Neutral antisite Cu on the Pd sublattice (CuPd) (site 3 of 5) in tetragonal CuPd14Ta [P4/mmm] (pure-element reservoirs, 32-atom supercell) was studied in PET-OMat-S (machine-learned potential), where its formation energy E_f equals -0.07 eV.
Pd3Se2 [Cmcm] was studied in MACE-MPA-0 (machine-learned potential) (remark: without LO-TO splitting), where its highest Γ-point phonon frequency equals 145 cm-1.